HSE06 hybrid DFT gives orthorhombic Au2HfPd (Pmmn, no. 59) a calculated energy band gap of 0.00 eV. HSE06 hybrid DFT gives monoclinic Fe4GaZn (100) (C2/m, no. 12) (thickness t = 14.0 Å) a calculated energy band gap of 0.00 eV. r2SCAN+D3(BJ)-ATM predicts that cubic rhodium(IV) oxide (001) (Pa-3, no. 205) (thickness t = 14.4 Å) has a calculated energy band gap of 0.00 eV. r2SCAN meta-GGA gives rhombohedral CaSb (11-20) (R3m, no. 160) (thickness t = 4.8 Å) a calculated energy band gap of 0.64 eV. SOGGA predicts that monoclinic BiLiS (P2_1/m, no. 11) has a calculated energy band gap of 0.00 eV. HSE06 hybrid DFT predicts that orthorhombic Cd2I7Tl3 (010) (Pbam, no. 55) (thickness t = 14.7 Å) has a calculated energy band gap of 2.89 eV. N12 gives rhombohedral GaO2Pd (R-3m, no. 166) a calculated energy band gap of 0.00 eV. DFT (PBEsol) gives orthorhombic CoPTe (100) (Pmn2_1, no. 31) (thickness t = 9.0 Å) a calculated energy band gap of 0.00 eV. DFT (PBEsol) predicts that the (110) surface of OsAl (Pm-3m) (6.4 Å film) has a calculated energy band gap of 0.00 eV. In experiments on bulk OsAl (Pm-3m), the band gap is 0 eV (a metal, no gap). HSE06 hybrid DFT predicts that orthorhombic CaCuLaNi (110) (Amm2, no. 38) (thickness t = 8.5 Å) has a calculated energy band gap of 0.00 eV. HSE06 hybrid DFT predicts that tetragonal FePt2 (001) (I4/mmm, no. 139) (thickness t = 17.0 Å) has a calculated energy band gap of 0.00 eV. HSE06 hybrid DFT predicts that trigonal AlCuW (0001) (P3_112, no. 151) (thickness t = 4.2 Å) has a calculated energy band gap of 0.00 eV. HSE06 hybrid DFT predicts that the (001) surface of In4GeS3 (Pmmn) (8.5 Å film) has a calculated energy band gap of 0.00 eV. HSE06 hybrid DFT gives trigonal Al3Cu2Rh (11-20) (P-3m1, no. 164) (thickness t = 8.4 Å) a calculated energy band gap of 0.00 eV. BEEF-vdW gives the (100) surface of TiTaMo3 (Fmm2) (9.5 Å film) a calculated energy band gap of 0.00 eV. DFT (PBEsol) predicts that cubic AuSbSn (P2_13, no. 198) has a calculated energy band gap of 0.00 eV.